At the HSE06 on r²SCAN geometries level, an In atom (bonded to 5 O; 3.97 Å from the defect) at an O vacancy (charge 0; the missing O was bonded to 3 In; nearest metals In at 1.7 Å, In at 1.8 Å, In at 2.8 Å, In at 3.3 Å and In at 3.7 Å) in non-crystalline In-Zn oxide of metal composition In:Zn = 2:1 (remark: such values missed their lab check, which had only other elements; a learned potential made the glass; the sign means little, as η is near 1) shows a quadrupole coupling C_Q of ¹¹⁵In of 216 MHz.

At the DFT (r2SCAN) level, an In atom (with a share of the trapped electrons; neighbours O at 2.11, 2.20, 2.23, 2.37 and 2.41 Å; nearest metal Ga at 2.87 Å; 1.83 Å from the defect) at an O vacancy (charge 0; the missing O was bonded to 1 In, 1 Ga and 1 Zn; nearest metals Ga at 1.4 Å, In at 1.8 Å, Zn at 2.0 Å, In at 3.6 Å and In at 3.8 Å) in amorphous InGaZnO_x (In/Ga/Zn molar ratio 2/1/1) (remark: not checked against measurements; a learned potential made the glass; with the core hole its sign may differ) shows an initial-state In 1s binding-energy shift (relative to its element's mean in the defect-free film) of 0.06 eV and an initial-state In 1s binding-energy shift (relative to the same atom without the defect) of 0.57 eV.